Simulation summary

According to PBEsol, TiCuZnIn in F-43m (remark: doubtful: the average over energy may be far from the value at the Fermi level itself, and can even change the other way) has an electronic DOS in a window of about ±0.2 eV centered on the Fermi energy of 0.601 states/eV per atom.
At the PBEsol level, Zr2RuHg in P4/mmm (in the Zr2RuZn lattice) shows an electronic DOS in a window of about ±0.2 eV centered on the Fermi energy of 0.745 states/eV per atom and a mean carrier speed at the Fermi energy of 3.665 10⁵ m/s.
At the LDA+SOC level, LaAgZn2 in F-43m (in the ScAgZn2 lattice) shows an electronic DOS in a window of about ±0.2 eV centered on the Fermi energy of 0.299 states/eV per atom and a mean carrier speed at the Fermi energy of 5.297 10⁵ m/s.
At the rMS-RPBEl level, LaZn2GaAl in Imm2 shows an electronic DOS in a window of about ±0.2 eV centered on the Fermi energy of 0.285 states/eV per atom.
According to LDA, YTiZr in P3m1 has an electronic DOS in a window of about ±0.2 eV centered on the Fermi energy of 1.577 states/eV per atom and a mean carrier speed at the Fermi energy of 2.630 10⁵ m/s.
At the HSE12 level, ZrRh2Li in P4/mmm (+1.2% shear, axes [110] and [001]) shows an electronic DOS in a window of about ±0.2 eV centered on the Fermi energy of 0.325 states/eV per atom, a mean carrier speed at the Fermi energy of 7.054 10⁵ m/s, an energy relative to the unstrained structure of 0.412 meV per atom and a shear stress τ of 0.767 GPa.
According to HSE06, Ta4Zr2C3 in P31m (in the Ta4Nb2C3 lattice) has an electronic DOS in a window of about ±0.2 eV centered on the Fermi energy of 0.536 states/eV per atom.
According to r2SCAN+rVV10, YZrNi4Al2 in P-6m2 has an electronic DOS in a window of about ±0.2 eV centered on the Fermi energy of 0.691 states/eV per atom.
According to PBEsol, Ti4ZnInN2 in P-6m2 has an electronic DOS in a window of about ±0.2 eV centered on the Fermi energy of 0.464 states/eV per atom, a G_VRH of 100.2 GPa, a VRH-averaged elastic modulus E of 245.6 GPa, a C11 of 281.6 GPa, a C12 of 64.53 GPa and a C13 of 97.57 GPa.
According to HISS, SrMg2Al2 in I4/mmm has an electronic DOS in a window of about ±0.2 eV centered on the Fermi energy of 0.360 states/eV per atom.
According to BEEF-vdW, RuNiGaAl in Pmmm has an electronic DOS in a window of about ±0.2 eV centered on the Fermi energy of 0.333 states/eV per atom, a mean carrier speed at the Fermi energy of 5.007 10⁵ m/s, a direction-averaged Drude plasma frequency of 4.696 eV and a ρ0λ averaged over transport directions of 15.24 10⁻¹⁶ Ω m².
At the BEEF-vdW level, SrPtAuZn in R3m shows an electronic DOS in a window of about ±0.2 eV centered on the Fermi energy of 0.300 states/eV per atom and a mean carrier speed at the Fermi energy of 6.855 10⁵ m/s.